DFT results

compound & system & method & remark & result \\
\hline
a-SiO₂/a-InGaZnO₄ stack & interstitial H (charge +1; 1.8 Å into the amorphous SiO2 from the interface; nearest its centre are H at 0.0 Å, O at 1.0 Å and O at 1.8 Å) in a stack & PBEsol on HSE06 geometries & atoms' shifts narrowly missed their lab check; one small model of the interface; includes a wider rearrangement of the stack & initial-state O 1s core-level shift (CLS) in binding energy due to the defect for a single atom at 3.2 Å from its centre (highest in value of 3 inequivalent sites there) 0.79 eV; defect-induced initial-state O 1s binding-energy shift for one atom 3.4 Å from the defect center (lower-valued of 2 site types at that distance) 0.07 eV; initial-state O 1s BE shift due to the defect for the atom with the higher of 2 distinct values 3.4 Å from its center 0.35 eV; defect-induced O 1s BE shift in the initial-state approximation (one atom, 3.5 Å from the defect center) 0.44 eV \\
Si(111) with a full layer of F, one on each top Si atom & etch step (*Si)3SiF + CF3(g) → (*Si)2SiF(CF3) + *Si• (CF3• breaking the Si-Si back bond), lateral cell area of 1.15 nm² & HSE06-D3(BJ)//r2SCAN+rVV10 with a CCSD(T) cluster correction & not checked against measurements & adsorption energy E_ads prior to reaction, with negative values for exothermic adsorption -0.11 eV \\
two-atom system of uncharged Ar and Ca in free space & lowest potential curve found, separated-atom asymptote set to zero & scalar-relativistic MP2 & not checked against measurements & energy relative to the separated atoms at R = 1.1 Å 67.17 eV; energy relative to the separated atoms at R = 1.2 Å 48.57 eV; energy relative to the separated atoms at R = 1.3 Å 34.93 eV; energy relative to the separated atoms at R = 1.4 Å 25.23 eV; energy relative to the separated atoms at R = 1.5 Å 18.18 eV; energy relative to the separated atoms at R = 1.6 Å 13.02 eV \\
gaseous FeH(CO)3⁺ & triplet, cation of: tricarbonylhydridoiron & ωB97X-D3(BJ) & - & Hirshfeld charge on Fe 0.34 e; Hirshfeld charge on H -0.01 e; algebraically smallest Hirshfeld charge of an individual carbon monoxide ligand 0.20 e; highest q_Hirshfeld among the carbonyl ligands 0.26 e; unpaired spin population on iron from Hirshfeld analysis 2.10; unpaired spin population on hydrogen from Hirshfeld analysis -0.05 \\
a-InZnO (In:Zn = 1:1) & 10 O atoms (those within 4 Å of the defect) at interstitial H (charge -1; as H on metal; nearest metals Zn at 1.6 Å, Zn at 1.8 Å, In at 2.6 Å, In at 2.8 Å and Zn at 3.2 Å) & r²SCAN & not checked against measurements; a learned potential made the glass; usually not the lowest form at this charge; includes a lasting rearrangement of the glass; without the cell's charged background, about 0.2 eV higher per unit of positive charge & mean O 1s binding energy shift in the initial-state approximation, relative to the same atoms without the defect 0.03 eV \\
amorphous Si3N4 with 4.3 NH2 and 4.3 NH per nm², carrying the product of Ru(tmm)(CO)3 → Ru(tmm)(CO)2* + CO & reaction Ru(tmm)(CO)2* + H2 → RuH(CO)2(tmm·H)* (and then RuC6H8O2 leaves to the gas), 1.16 nm² cell & r2SCAN+rVV10 & not checked against measurements; its edge-sharing tetrahedra may be unusually reactive; one patch of a glass that a learned potential made; the slab has a lower form & E_a from the adsorbed state 1.00 eV; ΔE‡ relative to the separated reactants 0.90 eV; energy of the adsorbed products relative to the separated reactants, with surface annealing -0.22 eV; reaction energy between isolated reactants and isolated products, surface annealed 0.38 eV; desorption energy E_des of the gas-phase product 0.61 eV \\
a-InGaZnO₄ obtained at a quenching rate of 270 K ps⁻¹ & In atom (bonded to 5 O and 1 H; to 6 O without the defect; 2.05 Å from the defect) at an O vacancy holding two H (charge +2; as one H on metal and a hydroxyl; the missing O was bonded to 1 In, 1 Ga and 2 Zn; nearest metals Ga at 1.8 Å, In at 2.1 Å, Zn at 2.4 Å, Zn at 2.5 Å and In at 3.5 Å) & r²SCAN & not checked against measurements; a learned potential made the glass; without the cell's charged background, about 0.2 eV higher per unit of positive charge; with the core hole its sign may differ & initial-state ΔBE(In 1s) vs. the In mean in the defect-free film 0.45 eV; change in the atom's initial-state In 1s binding energy on introducing the defect 0.58 eV \\
transition state for diffusion of B into the ferromagnetic Co(0001) surface & θ_B = 2.1 atoms/nm², between the lowest surface minimum and the lowest subsurface minimum at depth ≤ 2.15 Å & rev-vdW-DF2 & - & height h of B above the top atoms of the bare surface 0.24 angstrom; distance from the boron atom to its nearest cobalt neighbor 1.77 angstrom; QTAIM charge of B 0.24 e; change in the slab's magnetic moment -2.3 μB \\
amorphous 4:1:1 indium-gallium-zinc oxide & In atom (bonded to 5 O; 3.90 Å from the defect) at interstitial H (charge -1; as a hydroxyl; nearest metals In at 2.3 Å, Zn at 2.4 Å, In at 2.6 Å, In at 2.7 Å and In at 3.4 Å) & LAK on r2SCAN geometries & such values missed their lab check, which had only other elements; a learned potential made the glass; it may ionize in a larger cell; metals trap two of the electrons, and in HSE06 such forms are almost never as stable as charge +1; includes a lasting rearrangement of the glass & QCC C_Q for In-115 -207 MHz \\
gas-phase dissociation MoCp2(OMe)2 → MoCp(OMe)2 + Cp & - & ωB97M-V//ωB97X-D3(BJ) & not checked against measurements & dissociation energy at 0 K 2.22 eV \\
amorphous 4:2:3 indium-gallium-zinc oxide & Zn atom (bonded to 4 O; 3.39 Å from the defect) at an O vacancy holding one H (charge -1; as H on metal; the missing O was bonded to 1 In, 1 Ga and 2 Zn; nearest metals Zn at 1.6 Å, In at 2.0 Å, In at 2.2 Å, Zn at 2.3 Å and Ga at 3.0 Å) & HSE06 on r2SCAN geometries & such values missed their lab check; a learned potential made the glass; it may ionize in a larger cell; metals trap two of the electrons, and in HSE06 such forms are almost never as stable as charge +1; the sign means little, as η is near 1 & ⁶⁷Zn C_Q -15.3 MHz \\
the aqueous cleavage of the Sn-O bond of Sn(OH)3-OGa(OH)2(H2O) (a cluster model of an oxide of In, Ga, Zn or Sn, such as IGZO or ITO) by H2O2 (keeping its O-O bond) & 3 further explicit waters, etchant at 1 mol/L, an alternative to the lowest path found, a path on which the metal first binds the new group & LC-ωPBE-D3(BJ)/SMD//B3LYP-D4 & this method missed its lab check; the metal has fewer neighbors than in many solids, so may react far more easily than its film; the metal may hold too few waters; ωB97M-V's barriers on metals are below measured ones; forms with a further bridge, which can be much lower, were left out & Δ‡G at 25 °C (greatest increase from the reactants or any preceding local minimum) 49.9 kJ/mol \\